Computed values

r2SCAN predicts that Cl on O's site next to Si on Zr's site in monoclinic ZrO2 [P21/c] (charge -1, on the O site with 3 Zr at 2.05 to 2.16 Å) (remark: such values missed their lab check) has an initial-state O 1s binding-energy shift from the perfect crystal (one atom 3.2 Å from the defect's centre) of -0.68 eV, an initial-state O 1s binding-energy shift from the perfect crystal (one atom 3.5 Å from the defect's centre) of -0.27 eV, an initial-state O 1s binding-energy shift from the perfect crystal (one atom 3.7 Å from the defect's centre) of -0.34 eV, an initial-state O 1s binding-energy shift from the perfect crystal (one atom 4.1 Å from the defect's centre) of -0.40 eV and an initial-state O 1s binding-energy shift from the perfect crystal (one atom 4.2 Å from the defect's centre) of -0.14 eV.
HSE06 gives a Si vacancy close to the interface between pseudomorphic Si and the underlying Si0.75Ge0.25(001) (Si side of interface 1, 7.4 Å in, site bound to 4 Si) (remark: one site in one model) a net spin moment (charge state 0) of 0.00 μB and a shortest distance across the vacancy, Si-Si (charge state 0) of 3.01 Å.
PBE0-D3(BJ) predicts that the gas-phase reaction SiF3(NEt2) → SiHF3 + EtN=CHMe (remark: not checked against measurements) has an activation entropy at 298 K and 1 bar (one step) of -3 J/(mol K).
LAK on r2SCAN geometries predicts that an O atom (bonded to 1 In, 1 Ga and 1 Zn; 2.65 Å from the defect) at an O vacancy holding one H (charge -1; as H on metal; the missing O was bonded to 1 In, 1 Ga and 1 Zn; nearest metals Ga at 1.8 Å, Zn at 1.9 Å, Zn at 2.5 Å, In at 2.7 Å and Ga at 3.6 Å) in amorphous In-Ga-Zn oxide (In:Ga:Zn = 2:1:2) (remark: such values missed their lab check; a learned potential made the glass; it may ionize in a larger cell; metals trap two of the electrons, and in HSE06 such forms are almost never as stable as charge +1) has a quadrupole coupling C_Q of ¹⁷O of 5.00 MHz.
HSE06 on r2SCAN+rVV10 geometries predicts that NaCl-type Zn0.67Mg0.33O with La on 8.33% of cation sites, compensated by 4.17% cation-site vacancies (zero external stress, random alloy modelled by one Zn26Mg16La4O48 SQS) (remark: the same calculation in r2SCAN+rVV10 missed its lab check; a harder search found a lower structure) has an energy relative to the wurtzite phase of 111.8 meV per formula unit.
transition-state theory on RPBE with r2SCAN+rVV10's prefactor gives an adsorbed Au monomer on Ir(111) stretched biaxially by 3% (remark: not checked against measurements; only a scale, as the barrier is under 3 kT) a rate per path of hopping in the easiest direction (400 °C) of 9.3e+10 s⁻¹.
ωB97M-V/SMD//B3LYP-D4 predicts that Si-H bond breaking by aqueous HF2⁻ etchant on silicon (Si(SiH3)3-H cluster model) (no added explicit waters, c(etchant) = 1 mol dm⁻³, via an associative pathway) (remark: this method missed its lab check; with so few waters the separated reactants lie too high, so the etchant seems too reactive) has an electronic energy of the reactant complex relative to the separated reactants of -15.9 kJ/mol, an electronic energy of the first transition state relative to the separated reactants (Si-F forms) of 35.6 kJ/mol, an electronic energy of the intermediate relative to the separated reactants (adduct) of 17.5 kJ/mol, an electronic energy of the second transition state relative to the separated reactants (Si-H breaks and H transfer) of 37.1 kJ/mol and an electronic energy of the product complex relative to the separated reactants of -72.5 kJ/mol.
HSE06 gives interstitial B near the interface of HfO2/SiO2 on Si(001) (model 2) (0.0 Å into the amorphous SiO2 from interface 3, the second interface of SiO2 with HfO2, bonded to 2 O at charge +3, bonded to 2 Hf + 1 O at charge -1, Fermi level at the VBM of Si, against α-rhombohedral B) (remark: one site in one model; not converged with the cell's size; its depth differs with its charge; not checked against measurements) a formation energy (charge +2) of 1.72 eV.
DD-r2SCAN gives the Lu_Hf–Lu_Hf center in m-hafnium oxide (spin-polarized, total moment 0 μB at charge state 0 and 1 μB at charge state -1, not the lowest-energy structure but a metastable one at charge state -1) (remark: one charge is never the lowest (negative U); one vibration describes it poorly; such values missed their lab check) an effective phonon energy (charge 0, along the 0/-1 configuration coordinate) of 57 meV, a Huang Rhys factor (charge -1, from the geometry of charge 0) of 110 and an effective phonon energy (charge -1, along the 0/-1 configuration coordinate) of 39 meV.
optB88-vdW//rev-vdW-DF2 predicts that the reaction SiH2Cl2* → SiHCl2* + H* on Si-terminated NiSi2(111) precovered with 15.6 Ni per nm² (1.15 nm² cell) (remark: the same calculation in rev-vdW-DF2 missed its lab check on clean surfaces' barriers; the top lies below the separated reactants or products) has a reverse activation barrier from the separately adsorbed products of -0.16 eV and an energy of the transition state relative to the gas-phase reactant of -1.58 eV.
DD-PBE0 on HSE06 geometries gives Ti_Al in aluminum nitride (charge 0, spin 1/2, about Cs symmetry, nucleus: Al with 4 N at 1.87 to 1.90 Å, 3.13 Å from the atom with the most spin, mean of 2 alike) (remark: the isotropic part lacks core polarization) an isotropic ²⁷Al hyperfine coupling a of 10.6 MHz and an axial ²⁷Al hyperfine coupling b (A∥ = a + 2b) of 0.99 MHz.
HSE06 gives the C_O–Zr_Si center in α-quartz silica [P3_221, trigonal] (charge +1, spin 1/2, about C1 symmetry, nucleus: O with 2 Si at 1.60 to 1.61 Å, 3.12 Å from the atom with the most spin) (remark: a lower, rearranged state exists) a principal ¹⁷O hyperfine value (smallest in size) of -3.51 MHz, a principal ¹⁷O hyperfine value (middle in size) of -3.53 MHz, a principal ¹⁷O hyperfine value (largest in size) of -6.71 MHz and a core-polarization part of the isotropic ¹⁷O hyperfine coupling of 0.56 MHz.
PBEsol predicts that the band of the symmetric Si-Cl stretch of Cl bonded to Si (mixed with the Ge-Si stretch of Si bonded to three Cl and Ge; one mode per cell) at the reacting site after the step SiCl2(g) + Cl* → SiCl3* (at a surface Ge atom next to Si) on chlorine-terminated Si(001) 2×1 surface (2.4 nm² surface cell) (remark: the product may have lower forms) has a mean length of the stretching bonds of 2.043 Å.
LAK on r2SCAN geometries predicts that a Zn atom (bonded to 4 O at 1.93 to 2.07 Å) in amorphous gallium zinc oxide with an atomic Ga:Zn ratio of 1:2 (pristine, quenched model 6) (remark: such values missed their lab check; a learned potential made the glass) has a quadrupole coupling C_Q of ⁶⁷Zn of 21.4 MHz.
HSE06 ΔSCF on r2SCAN geometries gives the B_C–B_C center in 4H-silicon carbide [P6_3mc, hexagonal] (4H polytype, charge 0, on the C site with 4 Si at 1.89 Å, atom: C with 4 Si at 1.89 to 1.91 Å, 3.2 Å from the defect) (remark: such values missed their lab check) a core-level C 1s binding-energy shift (relative to the same site in the perfect crystal) of 0.15 eV and a core-level C 1s binding-energy shift (relative to the mean over C's sites in the perfect crystal) of 0.18 eV.
r2SCAN gives interstitial Si diffusion in niobium diboride [P6/mmm, hexagonal] a magnetic moment of Si (in the lowest state) of 0 μB, a relaxation volume (in the lowest state) of 19.2 Å³ and a shortest Si-B distance (in the lowest state) of 1.95 Å.
optB86b-vdW on r2SCAN geometries gives Ti diffusing by the vacancy mechanism in purple plague [Fm-3m, cubic] (substitutional on the Al site, paired with an Al vacancy, chemical potentials limited by the elemental phases or spontaneous vacancy formation, competing compounds neglected) (remark: the same calculation in r2SCAN missed its lab check; diffusion in real samples may be far faster) an activation energy of diffusion with equilibrium vacancies (Au-rich) of 2.04 eV and an activation energy of diffusion with equilibrium vacancies (Al-rich) of 2.70 eV.
r2SCAN+rVV10 gives Co_4 cluster on the clean RuAl(110) surface (most stable structure located, not reacted with the substrate) (remark: this method missed its lab check; a larger cell may hold a lower, longer shape; the program warned about an electronic state; the slab's magnetism may be an artefact; the reference is hcp Co, though this method puts fcc lower) an energy per atom relative to the bulk metal of 0.62 eV.
HISS gives the O-site Cl dopant in amorphous InGaZnO (In/Ga/Zn = 2/1/1) (O site, first coordination shell in the undefected structure: 3 In at 2.02, 2.06, 2.12 Å) (remark: a learned potential made the glass; not checked against measurements; one site in one model) a Fermi level, counted upwards from the conduction band minimum, at which the ion takes two electrons and parts into a neutral O vacancy and a distant ion (charge +1) of 0.09 eV.
TASK predicts that the carbon interstitial (C_i) in the vicinity of the SiO2–4H-SiC(1-100) interface (depth 0.6 Å in a-SiO2 from interface 2, q = +2: 1 C and 1 O neighbours, q = -2: 1 C and 2 Si neighbours) (remark: one site in one model; the same calculation in HSE06 missed its lab check) has an effective correlation energy U (charge +1) of 1.26 eV and an effective correlation energy U (charge 0) of 1.17 eV.
r2SCAN with half a core hole predicts that an O atom (neighbours Zn at 1.89 Å (which has 4 O), Zn at 1.91 Å (4 O), In at 2.03 Å (6 O)) in amorphous In-Ga-Zn oxide (In:Ga:Zn = 1:1:2) (defect-free, quenched sample 5, 1 eV broadening, energy scale calibrated to ZnO's measured peak) (remark: such values missed their lab check; a learned potential made the glass) has an onset of the O K-edge absorption (where the cross-section reaches 0.25 Mb) of 531.60 eV, a centroid of the O K-edge absorption (over 528 to 548 eV) of 538.86 eV, a peak energy of the O K-edge absorption (1st of 6 peaks) of 533.9 eV, a peak energy of the O K-edge absorption (2nd of 6 peaks) of 535.9 eV, a peak energy of the O K-edge absorption (3rd of 6 peaks) of 538.3 eV and a peak energy of the O K-edge absorption (4th of 6 peaks) of 540.1 eV.
LC-ωPBE-D3(BJ)/SMD//B3LYP-D4 gives the aqueous cleavage of the Si-Si bond of SiF3-SiH2PH2 (a cluster model of phosphorus-doped silicon) by HF2⁻ (3 further explicit waters, etchant at 1 mol/L, associative path) (remark: this method missed its lab check) a Gibbs energy barrier at 25 °C (largest rise from the reactants or any minimum reached first) of 74.3 kJ/mol and a log10 of the Eyring rate per bond in s⁻¹ (25 °C, 1 mol/L of etchant) of -0.2.
r2SCAN+rVV10 predicts that the band of the O-H stretch of OH bonded to two Al (3 modes per cell) at the reacting site after the step O-H* + HfI4 → O-HfI3* + HI on hydroxylated α-Al2O3(0001) (15.3 bridging OH/nm²) (1.4 nm² surface cell) (remark: such values missed their lab check in r2SCAN+rVV10; the product may have lower forms) has a harmonic wavenumber of the band's lowest mode of 3769 cm-1 and a harmonic wavenumber of the band's highest mode of 3799 cm-1.
r2SCAN predicts that sodium at the coincidence-lattice interface of copper (111) with the nitrogen-terminated (111) face of TiN (interfacial solute density of one atom per 0.66 nm², 4:3 surface cells in coincidence at 30°, TiN side strained by -2.4% and -2.4%) (remark: not checked against measurements; an idealized interface, with no sites tried inside the TiN; the two sides sheared, so it depends on the coverage) has a segregation energy from a substitutional site in bulk Cu (negative if bound) (most stable site) of -1.25 eV.
rev-vdW-DF2//r2SCAN+rVV10 gives a rearranged form of hydroxylated tetragonal SrTiO3(001), SrO-ended, with OH that bridge two Sr and lattice OH, after replacing 5.0 OH per nm² by F (1.21 nm² cell) a shift of the vacuum level from the unmodified surface (against the potential deep in the slab) of 1.32 eV.
HSE06 on r2SCAN geometries gives an O atom (bonded to 1 In, 2 Ga and 1 Zn; 3.07 Å from the defect) at interstitial H (charge +1; as a hydroxyl; nearest metals Ga at 2.5 Å, In at 2.7 Å, Ga at 2.9 Å, In at 3.1 Å and Zn at 3.1 Å) in a-InGaZnO4 obtained at a quenching rate of 3 K ps⁻¹ (remark: such values missed their lab check; a learned potential made the glass) a quadrupole coupling C_Q of ¹⁷O of -2.81 MHz.
PBEsol on HSE06 geometries gives the O_P–Zn_Ga center in gallium phosphide (charge -1, spin 1/2, about Cs symmetry, nucleus: O with 2 Ga at 1.94 Å and 1 Zn at 2.12 Å, part of the defect, 2.75 Å from the atom with the most spin) (remark: this charge is never the stable one) an isotropic ¹⁷O hyperfine coupling a of -180 MHz, an axial ¹⁷O hyperfine coupling b (A∥ = a + 2b) of -7.28 MHz, a quadrupole coupling eQVzz/h of ¹⁷O of 4.72 MHz and a net spin on the atom (in its Voronoi cell) of 0.100 electrons.
transition-state theory with Eckart tunneling on PBE0-D3(BJ)//ωB97X-D3(BJ) predicts that the gas-phase ligand exchange SnH3(CH3) + SiH4 → SnH4 + SiH3CH3 (remark: not checked against measurements) has a log10 of the rate constant in cm³ molecule⁻¹ s⁻¹ (100 °C, high-pressure limit) of -49.4, a log10 of the rate constant in cm³ molecule⁻¹ s⁻¹ (200 °C, high-pressure limit) of -41.6, a log10 of the rate constant in cm³ molecule⁻¹ s⁻¹ (300 °C, high-pressure limit) of -36.6 and a log10 of the rate constant in cm³ molecule⁻¹ s⁻¹ (400 °C, high-pressure limit) of -33.0.
RPBE//r2SCAN+rVV10 predicts that hydroxylated anatase TiO2(001), with 4.7 terminal OH per nm², after adsorbing 4.7 HF per nm² (1.28 nm² cell) (remark: a rebuilt layer, which a real surface needn't reach) has a shift of the vacuum level from the unmodified surface (against the potential deep in the slab) of -0.74 eV.
LAK on r2SCAN geometries predicts that an H atom (of a hydroxyl; nearest O at 0.982 and 1.81 Å; its O has Ga at 1.95 Å (which has 4 O), In at 2.23 Å (6 O); H at 2.26 Å) at an O vacancy holding two H (charge +2; as one H on metal and a hydroxyl; the missing O was bonded to 1 In and 2 Ga; nearest metals Ga at 1.8 Å, Ga at 1.9 Å, In at 2.3 Å, Ga at 3.1 Å and Ga at 3.3 Å) in amorphous indium gallium oxide with an atomic In:Ga ratio of 1:5 (remark: such values missed their lab check, which had only other elements; a learned potential made the glass) has a quadrupole coupling C_Q of ²H of 0.236 MHz and a field-gradient asymmetry η of 0.08.
PBEsol on r2SCAN+rVV10 geometries predicts that a shorted metal-ferroelectric-metal structure of Pca2_1 HfO2(111) with Ru(0001) as top and bottom electrodes (6 cation planes thick, hcp Ru strained to fit the film, abrupt single-domain model, polarization counted from cubic fluorite, with 1/2 N added for each outermost cation at its top interface, polarized away from the top interface) (remark: not checked against measurements) has a shift of the top interface's electron barrier from the stoichiometric interface's of 0.34 eV.
PBEsol (partly with r2SCAN force constants) + T-matrix and Boltzmann transport predicts that O_i in indium nitride (q = +1, S = 1/2, no electron-phonon scattering, defect density 1e20 cm⁻³, orientational average) (remark: the same calculation in r2SCAN missed its lab check on dopants that give free carriers; the defect's scattering is probably a little low; leaves out scattering by the defect's spin or reorientation; from a small supercell, whose images affect the defect strongly; the host's gap nearly or wholly closes in this functional; rough, as an atom is too loosely held to be harmonic) has a lattice thermal conductivity at 300 K (with only the defect's force-constant change, as if it had no mass) of 51.3 W/(m K).